Simulation summary

r2SCAN predicts that Rh6MgSc5 (Immm) has a σ_abs/V for a small spherical nanoparticle in water at λ = 400–700 nm of 23 μm²/μm³ and a σ_abs/V for a small spherical nanoparticle in water at λ = 700–1350 nm of 4.8 μm²/μm³.
r2SCAN gives Sr2MgRh4Ge3 (P-4m2) a σ_abs/V for a small spherical nanoparticle in water at λ = 400–700 nm of 21 μm²/μm³ and a σ_abs/V for a small spherical nanoparticle in water at λ = 700–1350 nm of 5.6 μm²/μm³.
r2SCAN gives Ag2YCa (P4/mmm) a σ_abs/V for a small spherical nanoparticle in water at λ = 400–700 nm of 40 μm²/μm³ and a σ_abs/V for a small spherical nanoparticle in water at λ = 700–1350 nm of 7.0 μm²/μm³.
r2SCAN gives Al2Ir2Y (P4/nmm) a σ_abs/V for a small spherical nanoparticle in water at λ = 400–700 nm of 13 μm²/μm³ and a σ_abs/V for a small spherical nanoparticle in water at λ = 700–1350 nm of 5.7 μm²/μm³.
r2SCAN gives Ga3PdY (Pnma) a σ_abs/V for a small spherical nanoparticle in water at λ = 400–700 nm of 13 μm²/μm³ and a σ_abs/V for a small spherical nanoparticle in water at λ = 700–1350 nm of 5.7 μm²/μm³.
r2SCAN+rVV10 predicts that CoLa4Sb2 (I4/mmm) has a σ_abs/V for a small spherical nanoparticle in water at λ = 400–700 nm of 14 μm²/μm³ and a σ_abs/V for a small spherical nanoparticle in water at λ = 700–1350 nm of 7.7 μm²/μm³.
r2SCAN predicts that AgPd4Y5 (P4/mmm) has a σ_abs/V for a small spherical nanoparticle in water at λ = 400–700 nm of 34 μm²/μm³ and a σ_abs/V for a small spherical nanoparticle in water at λ = 700–1350 nm of 8.0 μm²/μm³.
r2SCAN gives Pd5MgSc4 (P4/mmm) a σ_abs/V for a small spherical nanoparticle in water at λ = 400–700 nm of 32 μm²/μm³ and a σ_abs/V for a small spherical nanoparticle in water at λ = 700–1350 nm of 5.6 μm²/μm³.
r2SCAN predicts that Ru4Ta3Zr (Pmmm) has a σ_abs/V for a small spherical nanoparticle in water at λ = 400–700 nm of 8.3 μm²/μm³ and a σ_abs/V for a small spherical nanoparticle in water at λ = 700–1350 nm of 6.3 μm²/μm³.
r2SCAN predicts that ErAgPb (P-62m) has a σ_abs/V for a small spherical nanoparticle in water at λ = 400–700 nm of 11 μm²/μm³ and a σ_abs/V for a small spherical nanoparticle in water at λ = 700–1350 nm of 3.7 μm²/μm³.
r2SCAN predicts that AlIr4Mg3 (P4/mmm) has a σ_abs/V for a small spherical nanoparticle in water at λ = 400–700 nm of 24 μm²/μm³ and a σ_abs/V for a small spherical nanoparticle in water at λ = 700–1350 nm of 5.1 μm²/μm³.
r2SCAN gives Pt3NiLa3 (Imm2) a σ_abs/V for a small spherical nanoparticle in water at λ = 400–700 nm of 15 μm²/μm³ and a σ_abs/V for a small spherical nanoparticle in water at λ = 700–1350 nm of 6.6 μm²/μm³.
r2SCAN predicts that Ni4NbGe2 (P42/mnm) has a σ_abs/V for a small spherical nanoparticle in water at λ = 400–700 nm of 17 μm²/μm³ and a σ_abs/V for a small spherical nanoparticle in water at λ = 700–1350 nm of 5.1 μm²/μm³.
r2SCAN predicts that Li2Pt3Sb2 (R3m) has a σ_abs/V for a small spherical nanoparticle in water at λ = 400–700 nm of 24 μm²/μm³ and a σ_abs/V for a small spherical nanoparticle in water at λ = 700–1350 nm of 5.2 μm²/μm³.
r2SCAN gives ZnPd5Ta (P4/mmm) a σ_abs/V for a small spherical nanoparticle in water at λ = 400–700 nm of 7.3 μm²/μm³ and a σ_abs/V for a small spherical nanoparticle in water at λ = 700–1350 nm of 2.2 μm²/μm³.
r2SCAN+rVV10 predicts that CdBa2 (I4/mmm) has a σ_abs/V for a small spherical nanoparticle in water at λ = 400–700 nm of 42 μm²/μm³ and a σ_abs/V for a small spherical nanoparticle in water at λ = 700–1350 nm of 7.7 μm²/μm³.
r2SCAN predicts that Zn2Nb3N (P4132) has a σ_abs/V for a small spherical nanoparticle in water at λ = 400–700 nm of 12 μm²/μm³ and a σ_abs/V for a small spherical nanoparticle in water at λ = 700–1350 nm of 3.7 μm²/μm³.
r2SCAN gives NiCo2Hf (P4/mmm) a σ_abs/V for a small spherical nanoparticle in water at λ = 400–700 nm of 9.0 μm²/μm³ and a σ_abs/V for a small spherical nanoparticle in water at λ = 700–1350 nm of 3.0 μm²/μm³.
r2SCAN predicts that CaAsO3 (Cmcm) has a σ_abs/V for a small spherical nanoparticle in water at λ = 400–700 nm of 35 μm²/μm³ and a σ_abs/V for a small spherical nanoparticle in water at λ = 700–1350 nm of 0.34 μm²/μm³.
r2SCAN predicts that L21 SnPt2Sc has a σ_abs/V for a small spherical nanoparticle in water at λ = 400–700 nm of 25 μm²/μm³ and a σ_abs/V for a small spherical nanoparticle in water at λ = 700–1350 nm of 3.9 μm²/μm³.
r2SCAN gives AgYO (P4/nmm) a σ_abs/V for a small spherical nanoparticle in water at λ = 400–700 nm of 40 μm²/μm³ and a σ_abs/V for a small spherical nanoparticle in water at λ = 700–1350 nm of 3.1 μm²/μm³.
r2SCAN gives ordered SnAs0.5P0.5 (R-3m) a σ_abs/V for a small spherical nanoparticle in water at λ = 400–700 nm of 7.3 μm²/μm³ and a σ_abs/V for a small spherical nanoparticle in water at λ = 700–1350 nm of 5.2 μm²/μm³.
r2SCAN predicts that SnGaIrSr (R3m) has a σ_abs/V for a small spherical nanoparticle in water at λ = 400–700 nm of 26 μm²/μm³ and a σ_abs/V for a small spherical nanoparticle in water at λ = 700–1350 nm of 5.8 μm²/μm³.
r2SCAN predicts that ZnNi6Ti (P4/mmm) has a σ_abs/V for a small spherical nanoparticle in water at λ = 400–700 nm of 10 μm²/μm³ and a σ_abs/V for a small spherical nanoparticle in water at λ = 700–1350 nm of 2.5 μm²/μm³.
r2SCAN predicts that Y6Si2TeS3 (C2/m) has a σ_abs/V for a small spherical nanoparticle in water at λ = 400–700 nm of 18 μm²/μm³ and a σ_abs/V for a small spherical nanoparticle in water at λ = 700–1350 nm of 11 μm²/μm³.
r2SCAN gives Au6Ag5 (C2/m) a σ_abs/V for a small spherical nanoparticle in water at λ = 400–700 nm of 33 μm²/μm³ and a σ_abs/V for a small spherical nanoparticle in water at λ = 700–1350 nm of 1.6 μm²/μm³.
r2SCAN+rVV10 gives MgCu2SbSe4 (I-42m) a σ_abs/V for a small spherical nanoparticle in water at λ = 400–700 nm of 11 μm²/μm³ and a σ_abs/V for a small spherical nanoparticle in water at λ = 700–1350 nm of 4.8 μm²/μm³.
r2SCAN+rVV10 predicts that CrTeSe (P3m1) has a σ_abs/V for a small spherical nanoparticle in water at λ = 400–700 nm of 15 μm²/μm³ and a σ_abs/V for a small spherical nanoparticle in water at λ = 700–1350 nm of 10 μm²/μm³.
r2SCAN+U predicts that MnMgO4 (C2221) has a σ_abs/V for a small spherical nanoparticle in water at λ = 400–700 nm of 7.5 μm²/μm³ and a σ_abs/V for a small spherical nanoparticle in water at λ = 700–1350 nm of 0.93 μm²/μm³.
r2SCAN predicts that Zn3Sc (Cmcm) has a σ_abs/V for a small spherical nanoparticle in water at λ = 400–700 nm of 19 μm²/μm³ and a σ_abs/V for a small spherical nanoparticle in water at λ = 700–1350 nm of 4.8 μm²/μm³.
r2SCAN predicts that ZrCoRu2B (P4/mmm) has a σ_abs/V for a small spherical nanoparticle in water at λ = 400–700 nm of 6.7 μm²/μm³ and a σ_abs/V for a small spherical nanoparticle in water at λ = 700–1350 nm of 4.1 μm²/μm³.
r2SCAN gives Ga4Mg2Ca3 (C2/m) a σ_abs/V for a small spherical nanoparticle in water at λ = 400–700 nm of 20 μm²/μm³ and a σ_abs/V for a small spherical nanoparticle in water at λ = 700–1350 nm of 5.9 μm²/μm³.